With LDA, we obtain for monoclinic TaMo7 (No. 12) an avg. NN distance at the Ta site (8 neighbors) of 2.721 Å.